{"formula": "tetragonal magnesium cadmium mercury telluride MgCdHgTe₃", "sg": "P-4m2, no. 115", "case": "Hgᵢ⁰ defect, 24-atom supercell, referenced to the pure elements", "xc": "HSE06 hybrid DFT", "remark": "doubtful: it includes the strain energy of another functional's geometry", "formation energy E_f [eV]": 1.77}
{"formula": "K2OsBr6", "sg": "C2/m", "case": "(001) surface, 11.9 Å film", "xc": "DFT (PBEsol)", "DOS within ~0.2 eV of EF [states/eV per atom]": 0.558, "degree of spin polarisation around EF [%]": -98.92, "maximum site-projected spin moment [μB]": 1.264}